Simulation summary

[DD-r2SCANH] AsPO4 [Cmcm]: calculated band-gap energy = 6.67 eV